DFT-LDA predicts that CsRbCdZrO4 in I-4 has a me* of 0.50 m_e.
hybrid DFT (HSE06) gives ordered Sn0.5Ge0.5O2 in P2_1/c a volume per atom of 9.7 A^3/atom.